First-principles data

compound  space group  system  theory  remark  result
α-cristobalite SiO₂(101) slab with single (Q3) silanols at a coverage of 4.9 nm⁻²  -  Hf atom (in Cl2H2HfN; bonded to N and 2 Cl, and to 2 O of the surface) of the adsorbed product of the step O-HfCl3* + NH3 → O-HfCl2(NH2)* + HCl (earlier: HfCl4 binds at O-H and loses Cl as HCl), surface coverage 0.61 nm⁻²  HSE06 ΔSCF on r2SCAN+rVV10 geometries  not checked against measurements; the product may have lower forms; less sure for a transition metal in a compound  Hf 4f7/2 chemical shift referenced to the hafnium atom bonded to 4 Cl in the free HfCl₄ molecule -1.28 eV
silicon dangling bond back-bonded to three silicon atoms near the interface of SiO₂ with Si(001)  -  0.7 Å into the Si from interface 2, total charge +1, reaction: Si-H + H on an anion → bare Si + H2  HSE06  one path at one site in one model; an end point may not be fully relaxed; the reactants have a lower arrangement; this method missed its lab check  energy of the initial state with respect to a lone neutral dangling bond, a free H₂ molecule and a hole at the Si VBM 0.01 eV
F on O's site in amorphous In-Ga oxide (In:Ga = 2:1)  -  at an O site originally bonded to Ga at 1.90 Å, In at 2.14 Å, In at 2.20 Å, In at 2.43 Å, Fermi level at the conduction band minimum, against ½F2 and ½O2  r2SCAN  a learned potential made the glass; not checked against measurements; one site in one model; includes a lasting rearrangement of the glass  formation energy in charge state -1 2.32 eV
GaN(0001), with OH on three in four of the top Ga atoms and H2O on the rest  -  reaction O-H* + SiMe3(NMe2) → O-SiMe3* + HNMe2 (first ligand exchange), 1.05 nm² surface cell  ωB97M-V//r2SCAN+rVV10  r2SCAN+rVV10 missed its lab check on barriers; a lower path may exist; the polar slab has an unscreened field  activation energy from the adsorbed state 1.28 eV; saddle-point energy relative to the separated reactants 0.63 eV; reverse barrier from the adsorbed products 1.60 eV; E_a,overall incl. desorption (largest energy increase from any state to a later one) 1.28 eV
SnCl(NH₂) + NH₂ dissociation channel of the isolated SnCl(NH₂)₂ molecule  -  -  B2GP-PLYP-D3(BJ)//ωB97X-D3(BJ)  not checked against measurements  bond dissociation energy (BDE) at 0 K 1.10 eV
Al(C₂H₅)₂F on Al-terminated Al₃Ta(110)  -  -  rev-vdW-DF2  this method missed its lab check  adsorption energy (negative values indicate binding) -1.74 eV; reaction energy to form it from solid aluminum and gaseous CH₄, HF and H₂ -0.23 eV
the gas-phase dissociative electron attachment e⁻ + GaMe2(NiPr2) → GaMe2 + NiPr2⁻  -  -  PBE0-D3(BJ)//ωB97X-D3(BJ)  not checked against measurements  thermochemical reaction threshold ΔE(0 K) 2.56 eV
β-Si₃N₄(0001) termination carrying 6.0 NH₂ + 6.0 NH per nm²  -  Cl atom (in Cl2H2NZr; bonded to Zr; accepting an H bond from N; Cl-Zr 2.52 Å) of the adsorbed product of the step N-ZrCl3* + NH3 → N-ZrCl2(NH2)* + HCl (earlier: ZrCl4 binds at N-H and loses Cl as HCl), surface coverage 0.67 nm⁻²  r2SCAN ΔSCF on r2SCAN+rVV10 geometries  not checked against measurements; the product may have lower forms  Cl 2p3/2 core-level shift with respect to Zr-bound Cl in gaseous ZrCl₄ -4.09 eV; Cl 2p3/2 CLS in the initial-state approximation, relative to Cl bonded to Zr in isolated ZrCl₄ molecules -3.07 eV; screening term in ΔE_B(Cl 2p3/2) relative to Zr-bound Cl in ZrCl₄(g) -1.02 eV
a-In-Zn-O (cation ratio In:Zn = 1:1)  -  O atom (neighbours Zn at 2.00 Å (which has 4 O), Zn at 2.02 Å (4 O), Zn at 2.09 Å (4 O), In at 2.20 Å (6 O); 3.44 Å from the defect) at an O vacancy (charge 0; the missing O was bonded to 1 In and 3 Zn; nearest metals In at 1.7 Å, Zn at 1.7 Å, Zn at 1.7 Å, Zn at 2.6 Å and Zn at 3.3 Å), broadening = 1 eV, energy calibrated to expt. ZnO peak  r2SCAN with half a core hole  not checked against measurements; a learned potential made the glass  oxygen K-edge photoabsorption cross section at peak 1 of 4 0.98 Mb; cross section at the 2nd of 4 maxima in the O K-edge NEXAFS 0.85 Mb; O K-edge absorption cross section at the 3rd of 4 peaks 0.91 Mb; O K-edge absorption cross section at the 4th of 4 peaks 0.89 Mb
threefold-coordinated N with a dangling bond (bonded to three Ga) near Si₃N₄/GaN interfaces on polar GaN faces  -  1.0 Å deep in GaN, interface 2, N-face (0001̄) GaN/Si₃N₄  HSE06  one site in one model; a metastable level; the defect moves or rebonds away from this site; a nearby site is lower; a lower state of another sort isn't counted; this method failed its lab check on Si and SiC; includes rebonding  vertical CTL from q = 0 to q = -1 with respect to the GaN VBM 1.96 eV; vertical CTL from q = -1 to q = 0 with respect to the GaN VBM 0.57 eV; mass-weighted displacement ΔQ between charge states 0 and -1 5.1 amu^½ Å
O diffusion along the (11-22)[1-100] symmetric tilt grain boundary in hcp Ru  -  -  r2SCAN  this method missed its lab check  substitutional O energy relative to the most stable O site there 0.45 eV; E(O_i) − E(most stable O state there) 0.00 eV
inward diffusion of H at the Al/Rh-terminated RhAl(110) surface  -  1.3 H atoms/nm², from its most stable site up to 2.15 Å deep to that 2.15 to 4.3 Å deep  rev-vdW-DF2  not checked against measurements  overall activation energy (no ZPE) 0.62 eV; ΔE_ZPE (transition state minus initial state) -0.02 eV; pre-exponential factor k_0 of the rate coefficient at 300 °C 9.9e+12 s⁻¹
rutile SnO2  P42/mnm  Mo on Sn's site, with the pure elements as reservoirs  rev-vdW-DF2 with HSE06 band edges  not checked against measurements  energy of defect formation with the Fermi level at the gap centre -2.01 eV; defect charge state q (E_F at midgap) 2 e
pair of neutral H and Hg atoms in vacuum  -  lowest electronic state found, classical scattering, repulsive part of the potential, H projectile on a stationary Hg target, lab-frame energy  scalar-relativistic r2SCAN  not checked against measurements  nuclear stopping power per unit atomic number density at 101 eV 1.23 eV Å²; nuclear stopping power per unit atomic number density at 302 eV 1.84 eV Å²; nuclear stopping power per unit atomic number density at 1005 eV 2.39 eV Å²; nuclear stopping power per unit atomic number density at 3015 eV 2.63 eV Å²
the reaction H2O* + O* → 2 OH* on Mo(110)  -  -  harmonic transition-state theory on r2SCAN+rVV10//rev-vdW-DF2  the same calculation in rev-vdW-DF2 missed its lab check on barriers  log10 of the reverse rate coefficient in s⁻¹ per surface site at 300 °C, for unit coverages of the reacting species 8.4
amorphous In-Ga-Zn-O (In:Ga:Zn = 1:1:2)  -  O atom (bonded to 1 In, 1 Ga and 2 Zn; 2.98 Å from the defect) at interstitial H (charge -1; as H on metal; nearest metals Ga at 1.6 Å, Zn at 2.1 Å, Zn at 3.0 Å, In at 3.2 Å and Zn at 3.3 Å)  r2SCAN  not checked against measurements; a learned potential made the glass; usually not the lowest form at this charge; includes a lasting rearrangement of the glass; without the cell's charged background, about 0.2 eV higher per unit of positive charge; with the core hole its sign may differ  initial-state contribution to the O 1s binding energy shift from the average over O atoms in the defect-free film 0.15 eV; change in the atom's initial-state O 1s binding energy on introducing the defect -0.11 eV
pair of neutral Cr and Fe atoms in vacuum  -  unrestricted formalism, lowest electronic state obtained  scalar-relativistic r2SCAN  -  expectation value of the total spin-squared operator S² at r = 1.8 Å 4.03; expectation value of the total spin-squared operator S² at r = 2 Å 4.68
complex between the products MoF₅ and SiF(NH₂)₃ of the gas-phase reaction of MoF₆ with Si(NH₂)₃  -  doublet; second reactant: a molecular model of a K centre, which is a threefold Si with an unpaired electron; surface modeled: silicon nitride  r2SCAN-D4//ωB97X-D3(BJ)  not checked against measurements  relative enthalpy at 298 K (vs. separated reactants) -383.9 kJ/mol
pair of neutral Br and Pb atoms in vacuum  -  head-on approach along the lowest potential curve found, at the stated c.m. energy  scalar-relativistic CCSD(T)  not checked against measurements  r_min at 300 eV 0.965 Å; r_min at 1000 eV 0.715 Å; r_min at 3000 eV 0.520 Å
3C-SiC (space group F-43m) doped with 1.8×10²¹ cm⁻³ B occupying 3.7% of the Si sites  -  periodic neutral impurities, r2SCAN lattice of the undoped host, spin-orbit coupling neglected  LAK on r2SCAN geometries  not checked against measurements  Fermi level depth below the valence band maximum (undoped host, rigid-band approximation, same hole concentration) 0.184 eV; Fermi-level DOS of the undoped crystal in the rigid-band approximation (RBA) at the same hole density p 1.4e+22 per eV per cm³
ZnO  -  Si replacing Zn paired with a vacant Zn site, charge +1, spin 1/2, about C1 symmetry, nucleus: Zn with 4 O at 1.93 to 2.01 Å, 2.01 Å from the atom with the most spin  PBEsol on HSE06 geometries  the isotropic part lacks core polarization  isotropic hyperfine coupling constant of ⁶⁷Zn -13.3 MHz; ⁶⁷Zn anisotropic hyperfine constant b (A∥ = a + 2b) 2.56 MHz
hydroxylated monoclinic HfO2(-111), with 2.3 terminal OH and 2.3 bridging OH per nm²  -  surface O atom (bonded to 3 Hf, and to Ti of the adsorbate; 1.2 Å below the adsorbate-free surface's top heavy atom) beside the adsorbed product of the step O-H* + TiCl4 → O-TiCl3* + HCl, coverage 0.76 per nm²  r2SCAN ΔSCF on r2SCAN+rVV10 geometries  its lab check passed, but had no case like this; the product may have lower forms  O 1s core ionization energy (relative to the vacuum level of the surface with no adsorbate, calibrated using one experimental peak) 535.31 eV; XPS chemical shift of O 1s from the substrate component 0.11 eV; initial-state contribution to the substrate-referenced oxygen 1s binding-energy shift 0.22 eV; final-state (screening) contribution to the O 1s binding energy shift from the substrate line -0.11 eV
a-In-Ga-O (cation ratio In:Ga = 3:1)  -  O atom (of a hydroxyl; neighbours In at 2.18 Å (which has 5 O), In at 2.25 Å (5 O), In at 2.29 Å (6 O); H at 1.007 Å; 1.01 Å from the defect) at interstitial H (charge +1; as a hydroxyl; nearest metals In at 2.5 Å, In at 2.7 Å, In at 2.7 Å, Ga at 2.8 Å and Ga at 2.9 Å)  HSE06 ΔSCF on r2SCAN geometries  a learned potential made the glass; includes a lasting rearrangement of the glass; without the cell's charged background, about 0.2 eV higher per unit of positive charge  O 1s binding energy relative to the average for oxygen in the defect-free film 1.75 eV
an isolated pair of neutral H and Cr atoms  -  lowest electronic state found, relative to the separate atoms  scalar-relativistic Hartree-Fock  not checked against measurements  E_int at R = 1.2 Å 1.310 eV; E_int at R = 1.3 Å 0.198 eV